{"formula": "gas-phase reaction SbH2(OMe) → SbH + MeOH", "xc": "ωB97M-V//PBE0-D3(BJ)", "remark": "not checked against measurements; the products need a change of spin", "activation enthalpy at 298 K (one step) [kJ/mol]": 197.7, "Gibbs energy of activation at 298 K and 1 bar (one step) [kJ/mol]": 197, "Gibbs energy of activation at 500 K and 1 bar (one step) [kJ/mol]": 196, "Gibbs energy of activation at 700 K and 1 bar (one step) [kJ/mol]": 196}
{"formula": "bixbyite In2O3", "sg": "Ia-3", "case": "Ag on In's site, charge 0, on the In site with 6 O at 2.13 to 2.23 Å, atom: O with 3 In at 2.06 to 2.13 Å and 1 Ag at 2.53 Å, 2.5 Å from the defect", "xc": "HSE06 ΔSCF on r2SCAN geometries", "remark": "such values missed their lab check", "core-level O 1s binding-energy shift (relative to the perfect crystal) [eV]": -0.62}
{"formula": "gas-phase reaction ZnMe → Zn + Me", "xc": "a collision-limit estimate on CCSD(T)//PBE0-D3(BJ)", "remark": "not checked against measurements", "log10 of an upper bound on the high-pressure rate constant in s⁻¹ (200 °C)": 7.8, "log10 of an upper bound on the high-pressure rate constant in s⁻¹ (300 °C)": 9.1, "log10 of an upper bound on the high-pressure rate constant in s⁻¹ (400 °C)": 10.1}
{"formula": "a-InGaZnO4", "case": "O atom (bonded to 1 In and 3 Ga; to 1 In and 2 Ga without the defect; 2.72 Å from the defect) at interstitial H (charge -1; as H on metal; nearest metals Ga at 1.7 Å, Zn at 1.8 Å, Ga at 2.9 Å, Zn at 2.9 Å and Ga at 3.2 Å)", "xc": "LAK on r2SCAN geometries", "remark": "such values missed their lab check; a learned potential made the glass; usually not the lowest form at this charge", "quadrupole coupling C_Q of ¹⁷O [MHz]": -1.25}
{"formula": "gaseous HfCp(OH)3⁻", "case": "doublet, anion of: (cyclopentadienyl)trihydroxohafnium", "xc": "ωB97X-D3(BJ)", "remark": "the ion is at best metastable", "lowest Hirshfeld spin population on one hydroxo ligand": 0.02, "highest Hirshfeld spin population on one hydroxo ligand": 0.03}
{"formula": "beta-Si3N4", "sg": "P63/m", "case": "Fe on Si's site, charge -2, spin 2, about Cs symmetry, nucleus: Si with 4 N at 1.65 to 1.76 Å, 3.02 Å from the atom with the most spin, mean of 2 alike", "xc": "HSE06", "remark": "the isotropic part lacks core polarization", "principal ²⁹Si hyperfine value (smallest in size) [MHz]": -0.65, "principal ²⁹Si hyperfine value (middle in size) [MHz]": -0.81, "principal ²⁹Si hyperfine value (largest in size) [MHz]": -2.46}
{"formula": "bare Ru(0001)", "case": "(cyclopentadienyl)tris(dimethylamido)hafnium adsorbed on a full inhibitor layer of diethyl sulfide (bound by Et2S → C2H5S* + C2H5*; 2.5 per nm²), less one molecule per cell,, 1.57 nm² cell", "xc": "rev-vdW-DF2//r2SCAN+rVV10", "remark": "not checked against measurements", "molecular adsorption energy (negative if bound) [eV]": -1.47}
{"formula": "layered hexagonal (held flat) Al0.67Sc0.33N with In on 16.7% of the cation sites", "case": "stress-free, one quasi-random Al24Sc16In8N48 cell", "xc": "HSE06 on r2SCAN+rVV10 geometries", "remark": "not checked against measurements", "energy relative to the wurtzite phase [meV per formula unit]": 126.3}
{"formula": "reaction Al(Me-amd)(CH3)* → Al(Me-amd)* + CH3* on Rh(111)", "case": "Me-amd: N,N'-dimethylacetamidinate", "xc": "r2SCAN+rVV10//rev-vdW-DF2", "remark": "the same calculation in rev-vdW-DF2 missed its lab check; no saddle, as the path falls straight to the products; the slab's lower magnetic state isn't used", "energy of the proposed path's top above the adsorbed reactant [eV]": 0.81}
{"formula": "reaction SiI3* → SiI2* + I* on Ru/Si-terminated CsCl-type RuSi(110)", "xc": "optB88-vdW//rev-vdW-DF2", "remark": "the same calculation in rev-vdW-DF2 missed its lab check", "activation barrier from the adsorbed reactant [eV]": 0.14}
{"formula": "an O vacancy in a stack of amorphous HfO2 between TaN(001) electrodes with 4.8 more O per nm²", "case": "5.7 Å from the electrode's outer plane at interface 1, in the amorphous HfO2, at a site bonded to 3 Hf, 8.0×10¹³ per cm²", "xc": "r2SCAN", "remark": "one site in one model; only metastable here; includes a wider rearrangement of the stack; not checked against measurements", "formation energy at the electrode's Fermi level (against O2 molecules) [eV]": 6.58, "scavenging energy to move this site's O into the electrode (negative if favourable) (in a vacancy of N that the electrode already has) [eV]": 4.68, "energy to move this site's O to the nearer interface (negative if favourable) [eV]": 3.12}
{"formula": "amorphous oxide with a metal composition of In:Ga:Zn = 2:1:3", "case": "O vacancy (charge +1; the missing O was bonded to 1 In and 2 Zn; nearest metals In at 1.4 Å, Zn at 2.5 Å, Zn at 2.8 Å, In at 3.0 Å and Zn at 3.2 Å)", "xc": "r2SCAN", "remark": "not checked against measurements; a learned potential made the glass; this form is never the stable one in HSE06", "standard deviation of the whole ESR pattern from In, Ga and H hyperfine splittings [mT]": 407.5, "standard deviation of the whole ESR pattern from In, Ga and H hyperfine splittings (without the nucleus that adds most) [mT]": 7.5, "participation ratio of the spin (as a share of a cell of about 160 atoms)": 0.039}
{"formula": "a Si dangling bond (backed by three C) near the interface of SiO2 on the polar faces of 4H-SiC (model 2)", "case": "0.8 Å into the 4H-SiC from interface 1, the Si face, (0001), of 4H-SiC against SiO2", "xc": "TASK", "remark": "one site in one model; the same calculation in HSE06 failed its lab check", "effective correlation energy U (charge 0) [eV]": 1.29}
{"formula": "As(CF3) + H channel of gas-phase AsH(CF3) dissociation", "xc": "r2SCAN-D4//ωB97X-D3(BJ)", "remark": "not checked against measurements", "bond dissociation energy at 0 K [eV]": 2.94}
{"formula": "Sn single atom + V_S(top) in free-standing 1T-TiS2 monolayer", "case": "at the first-order saddle point of the penetration path", "xc": "r2SCAN+rVV10", "height above the sheet's mid-plane [Å]": -1.78, "Bader charge of Sn [e]": 1.15, "Hirshfeld moment of Sn [μB]": 0.34, "net spin moment [μB]": 2.01, "shortest Sn-S distance [Å]": 2.37, "deformation energy of the sheet [eV]": 4.56}
{"formula": "pseudomorphic Ru on Au(110)", "xc": "r2SCAN+rVV10", "biaxial misfit strain (positive if stretched) (against fcc (110) at the same volume per atom) [%]": 8.8}
{"formula": "Sb substituting Si at the Σ3 (112)[1-10] symmetric tilt GB in Fm3̄m fluorite CoSi2", "case": "solute coverage of one atom per 1.04 nm²", "xc": "PBEsol", "remark": "not checked against measurements", "segregation energy from a substitutional site in bulk CoSi2 (negative if bound) (most stable site) [eV]": -0.73}
{"formula": "single indium atom supported on bare m-HfO2(-111)", "case": "not reacted with the substrate", "xc": "PBEsol", "remark": "the same calculation in r2SCAN+rVV10 missed its lab check", "binding energy against the free atom (positive if bound) [eV]": 1.42}
{"formula": "hydroxylated α-Al2O3 (0001) facet with bridge-bonded OH at a surface concentration of 15.3/nm²", "case": "Ge atom (bonded to 4 F, and to O of the surface) of intact adsorbed GeF4, at a coverage of 0.73/nm²", "xc": "r2SCAN on r2SCAN+rVV10 geometries", "remark": "less sure, as electrons probably drifted into a level that the hole pulls down", "Bader charge of Ge (with the core hole, counting its charge) [e]": 3.01, "adsorbate's gain of Bader electrons with the core hole (which overstates the charge transfer)": 0.28}
{"formula": "Si-doped monoclinic Hf0.5Zr0.5O2 (P21/c) with 6.25% of cation sites substituted", "case": "Hf15Zr15Si2O64 SQS supercell, one configuration, matched to the polar phase's (001) plane at +1% biaxial strain, own lowest-energy orientation", "xc": "r2SCAN+rVV10", "volume per cation site [Å³]": 34.37, "mean in-plane stress (positive if tensile) [GPa]": -1.4}
{"formula": "gas-phase reaction NbCl5 + H2O → NbCl4(OH) + HCl", "xc": "transition-state theory on PBE0-D3(BJ)", "remark": "not checked against measurements; the barrier from the reactants' complex may be much higher", "log10 of the rate per molecule in s⁻¹ under 100 Pa of the co-reactant (200 °C)": 1.3, "log10 of the rate per molecule in s⁻¹ under 100 Pa of the co-reactant (300 °C)": 1.6, "log10 of the rate per molecule in s⁻¹ under 100 Pa of the co-reactant (400 °C)": 1.9}
{"formula": "alpha-quartz silica", "case": "Cu–B defect pair (Cu_i–B_Si), charge +1, spin 1/2, about C1 symmetry, nucleus: O with 1 B at 1.54 Å, 1 Si at 1.66 Å and 1 Cu at 2.00 Å, 2.0 Å from the atom with the most spin", "xc": "PBEsol on HSE06 geometries", "isotropic ¹⁷O hyperfine coupling a [MHz]": -48.8, "axial ¹⁷O hyperfine coupling b (A∥ = a + 2b) [MHz]": -16.9, "quadrupole coupling eQVzz/h of ¹⁷O [MHz]": 6.71, "net spin on the atom (in its Voronoi cell) [electrons]": 0.099}
{"formula": "wurtzite GaN with Sb on 33.3% of the cation sites", "case": "stress-free, one quasi-random Ga32Sb16N48 cell", "xc": "LDA", "remark": "not checked against measurements; functionals disagree widely", "electromechanical coupling kt² [%]": 1.1}
{"formula": "complex of one oxygen vacancy and 2 hydrogen atoms near the a-HfO2/a-InGaZn4O7 interface", "case": "a-HfO2 side of interface 1, d = 0.2 Å", "xc": "HISS", "remark": "one site in one model; the defect moves or rebonds away from this site; a lower structure may be missing; the passivant doesn't stay bonded at the defect; not checked against measurements", "binding energy (positive if bound) relative to 2 free H atoms (Fermi level at the VBM of amorphous InGaZn4O7) [eV]": 11.84, "binding energy (positive if bound) relative to 2 free H atoms (Fermi level at mid-gap of amorphous InGaZn4O7) [eV]": 8.45, "binding energy (positive if bound) relative to 2 free H atoms (Fermi level at the CBM of amorphous InGaZn4O7) [eV]": 5.05}